Simulation summary

| compound | symmetry | system | method | remark | result |
|---|---|---|---|---|---|
| Cl on O's site in amorphous In-Ga oxide (In:Ga = 3:1) | - | - | DD-PBE0 | a learned potential made the glass; not checked against measurements; the sites that gave a value needn't be typical; some of the neutral vacancies are shallow in r2SCAN, and may ionise in a larger cell | standard deviation over sites of the Fermi level, counted upwards from the conduction band minimum, at which the ion takes two electrons and parts into a neutral O vacancy and a distant ion (charge +1) 0.26 eV |
| alpha-aluminum oxide | R-3c, no. 167 | tungsten interstitial (W_i), μ_tot(q = +5) = 1 μB, μ_tot(q = +4) = 0 μB | DFT (r2SCAN) | one charge is never the lowest (negative U); the same atoms are lower as another defect; it has rearranged away from the named sites; a lower electronic state was found; an unsure charge correction; such energies were too low in their lab check | photon energy of vertical emission on electron capture at charge +5, if radiative 3.48 eV; vertical photoionisation energy for electron release from charge state +4 7.02 eV; vertical luminescence energy for valence-band hole capture, initial defect charge +4 0.13 eV; vertical photoionisation energy for hole release from charge state +5 3.67 eV |
| the aqueous cleavage of the Al-O bond of Al(OH)2(H2O)-OSi(OH)3 (a cluster model of a silicate of Al) by HF2⁻ | - | 3 further explicit waters, etchant at 1 mol/L, a path on which the metal first binds the new group | PBE0-D3(BJ)/SMD//B3LYP-D4 | this method missed its lab check; includes the metal's uptake of water; the metal may hold too few waters; forms with a further bridge, which can be much lower, were left out | Gibbs free energy of the reactant complex relative to the separated reactants at 25 °C -24.6 kJ mol⁻¹ |
| gas-phase dissociative electron attachment e⁻ + GaMe3(thf) → GaMe3⁻ + THF | - | thf: tetrahydrofuran | ωB97M-V//ωB97X-D3(BJ) | not checked against measurements | 0 K thermochemical limit for the reaction 0.83 eV |
| In-Ga-Zn oxide (amorphous, 2:1:3 metal atomic ratio) | - | O atom (bonded to 2 In and 1 Zn; 3.98 Å from the defect) at an O vacancy holding one H (charge +1; as H on metal; the missing O was bonded to 2 In and 2 Zn; nearest metals Zn at 2.0 Å, In at 2.1 Å, In at 2.4 Å, Zn at 2.5 Å and Zn at 3.5 Å) | LAK on r2SCAN geometries | such values missed their lab check; a learned potential made the glass | ¹⁷O quadrupolar coupling constant C_Q 3.93 MHz |
| R3m InGaZnO4 with 11.1% of the Ga atoms replaced by Re (1.4×10²¹ cm⁻³) | - | crystal with separate Ga and Zn layers, neutral dopants in a periodic supercell, undoped r2SCAN lattice parameters, C_s site symmetry, without SOC | DFT (r2SCAN) | not checked against measurements; another form is close in energy, and other methods may prefer it | calculated band centre of the majority-spin Re d impurity band in the band gap above the VBM 1.45 eV; calculated lower band edge of the majority-channel Re d gap level with respect to the VBM 1.21 eV; calculated E_top of the majority-spin Re d gap level − E_VBM 1.63 eV; filling fraction of the majority-spin Re d state in the bandgap 100 %; PDOS weight on Re of the majority-spin Re-d in-gap state 65 % |
| SiH4 adsorbed on Si-terminated tetragonal MoSi2(112) precovered with 3.6 (Cp) per nm² | - | in-plane cell area 1.65 nm² | rev-vdW-DF2 | this method missed its lab check on clean surfaces; the search may have missed a lower arrangement of the layer | surface binding energy of the adsorbate, E_b (negative if bound) -0.21 eV |
| amorphous In-Ga-Zn oxide (In:Ga:Zn = 2:3:1) | - | Ga atom (bonded to 4 O; 3.41 Å from the defect) at interstitial H (charge +1; as a hydroxyl; nearest metals Ga at 2.4 Å, Ga at 2.6 Å, In at 2.7 Å, Ga at 2.8 Å and Ga at 3.0 Å) | LAK on r2SCAN geometries | such values missed their lab check; a learned potential made the glass | C_Q (e²qQ/h) of ⁷¹Ga -19.7 MHz |